First-principles data

Within G0W0@ωB97X-D3(BJ)//ωB97X-D3(BJ), gaseous PCl2(OtBu) (name: (tert-butoxy)dichlorophosphine) (remark: not checked against measurements) is found to have an IE of occupied level 18, numbered from the top with degenerate levels merged of 20.8 eV, an IE of occupied level 19, numbered from the top with degenerate levels merged of 22.9 eV, an IE of occupied level 20, numbered from the top with degenerate levels merged of 24.8 eV, an IE of occupied level 21, numbered from the top with degenerate levels merged of 25.7 eV, an IE of occupied level 22, numbered from the top with degenerate levels merged of 26.2 eV and an IE of occupied level 23, numbered from the top with degenerate levels merged of 32.4 eV. gaseous AsH(OiPr)2 (name: diisopropoxyarsine) was studied in G0W0@ωB97X-D3(BJ)//ωB97X-D3(BJ) (remark: not checked against measurements), where its IE of occupied level 18, numbered from the top with degenerate levels merged equals 20.4 eV, its IE of occupied level 19, numbered from the top with degenerate levels merged equals 22.5 eV, its IE of occupied level 20, numbered from the top with degenerate levels merged equals 24.6 eV, its IE of occupied level 21, numbered from the top with degenerate levels merged equals 30.3 eV and its IE of occupied level 22, numbered from the top with degenerate levels merged equals 31.0 eV.